HSE06 hybrid DFT gives Cd substituting for Mg in MgLaCuGa2 (I-4m2) (1 in 5) a D(E) averaged from about 0.4 eV below to about 0.4 eV above EF of 0.377 states/eV per atom.

r2SCAN meta-GGA predicts that HfZrIn2N4 (hafnium zirconium indium nitride) (#74) has a D(E) averaged from about 0.4 eV below to about 0.4 eV above EF of 0.169 states/eV per atom and a mixing energy relative to HfInN2 and ZrInN2 in the P4/nmm structure of -1.359 meV atom⁻¹.

MS-PBEl predicts that YRu6P4 (yttrium ruthenium phosphide) (#187) (remark: doubtful: the average over energy may be far from the value at the Fermi level itself, and can even change the other way) has a D(E) averaged from about 0.4 eV below to about 0.4 eV above EF of 0.430 states/eV per atom.

r2SCAN meta-GGA predicts that Ba2CuGa3Ge4 (barium copper gallium germanide) (#115) has a D(E) averaged from about 0.4 eV below to about 0.4 eV above EF of 0.289 states/eV per atom.

vdW-DF2 gives the Pt_Ni defect in Ni2Si3 (nickel silicide) (#194) (site fraction 1/12) a D(E) averaged from about 0.4 eV below to about 0.4 eV above EF of 0.272 states/eV per atom.

GGA-PBEsol gives the V_K^{×} defect in K2RuBr6 (potassium ruthenium bromide) (#12) (36-atom host supercell) a D(E) averaged from about 0.4 eV below to about 0.4 eV above EF of 0.486 states/eV per atom, a spin polarization P close to the Fermi level of -70.41 %, a total spin magnetic moment of the cell of 9 μ_B and a maximum atom-resolved spin moment of 1.432 μ_B.

r²SCAN+SOC predicts that a neutral Ti interstitial in Zr2TiN (Immm) (36-atom cell) has a D(E) averaged from about 0.4 eV below to about 0.4 eV above EF of 0.723 states/eV per atom.

HSE06 hybrid DFT gives the Pd_Ir defect in Y-Ru-Ir compound Y4RuIr (#15) (site fraction 1/4) a D(E) averaged from about 0.4 eV below to about 0.4 eV above EF of 0.670 states/eV per atom.

HSEsol predicts that a neutral Nb vacancy (site 3 of 3) in Hf5Nb3CN7 (Pm) (32-atom cell) has a D(E) averaged from about 0.4 eV below to about 0.4 eV above EF of 0.229 states/eV per atom.

GGA-PBEsol gives a neutral Ir-on-Rh antisite (site 1 of 2) in IrRh2Zn (I-4m2) (32-atom cell) a D(E) averaged from about 0.4 eV below to about 0.4 eV above EF of 0.780 states/eV per atom.

r²SCAN+rVV10 gives Hf2Ir2Co2InGa (#115) a D(E) averaged from about 0.4 eV below to about 0.4 eV above EF of 0.300 states/eV per atom, a spin polarization P close to the Fermi level of 71.27 % and a maximum atom-resolved spin moment of 1.329 μ_B.

GGA-PBEsol predicts that Zr substituting for Ag in L12 Pt3Ag (Pm-3m) (1 in 8) has a D(E) averaged from about 0.4 eV below to about 0.4 eV above EF of 0.847 states/eV per atom.

SOGGA gives the Ag-Zn-Al compound Ag2Zn3Al2 (#12) a D(E) averaged from about 0.4 eV below to about 0.4 eV above EF of 0.327 states/eV per atom.

r²SCAN+rVV10 predicts that TaNbAsP (#8) has a D(E) averaged from about 0.4 eV below to about 0.4 eV above EF of 0.200 states/eV per atom.

DFT-LDA predicts that the Ge_Cu defect in Au-Cu compound Au3Cu (#221) (site fraction 1/8) has a D(E) averaged from about 0.4 eV below to about 0.4 eV above EF of 0.330 states/eV per atom.

r²SCAN-L gives a neutral Ta vacancy in Ta2Mn (I4/mmm) (27-atom cell) a D(E) averaged from about 0.4 eV below to about 0.4 eV above EF of 0.714 states/eV per atom.